Calculated properties

GAM run on CuAuIn4 [I422] (remark: doubtful) finished: AuIn2–CuIn2 mixing energy (I4/mcm endmembers as reference) = 2.943 meV per atom